We ran HISS on a gold-on-silicon substitution in B2 ruthenium monosilicide (on 1 of 16 sublattice sites) and found that its electronic density of states near the Fermi level (within about 0.4 eV) is 0.158 states/eV per atom.